First-principles data

Formula; System; Functional; Remark; Activation energy of the vacancy hop relative to that of Ru itself (difference in barriers minus vacancy binding) [eV]
Zn on Ru's site in amorphous Ru72B28; mean over sites; RPBE on r²SCAN geometries; "the same calculation in r2SCAN missed its lab check; a learned potential made the glass; other atoms move most in some hops; some hops end in hardly any well; some hops differ from the host atom's; sites were chosen for an easy hop of the host's atom"; -0.60
Au_Ru in a-Ru₅₀Ti₅₀; averaged over sites; r2SCAN; "this method missed its lab check; a learned potential made the glass; some hops end in hardly any well; some hops differ from the host atom's; sites were chosen for an easy hop of the host's atom"; -0.46
P_Ru in a-Ru₇₀Ta₃₀; averaged over sites; r2SCAN; "this method missed its lab check; a learned potential made the glass; sites were chosen for an easy hop of the host's atom"; -0.35
B_Ru in a-Ru₅₀Ti₅₀; averaged over sites; r2SCAN; "this method missed its lab check; a learned potential made the glass; only 1 site gave a value; sites were chosen for an easy hop of the host's atom"; 0.22
Be_Ru in a-Ru₅₀Ti₅₀; averaged over sites; r2SCAN; "this method missed its lab check; a learned potential made the glass; sites were chosen for an easy hop of the host's atom"; 0.15